formula	symmetry	theory	remark	Sr2SiGeO6–Sr2SnSiO6 mixing energy (P21 endmembers as reference) [meV per atom]
SnSr4Si2GeO12	P1, triclinic	PBEsol+D3(BJ)	doubtful: it includes the strain energy of another functional's geometry	2.755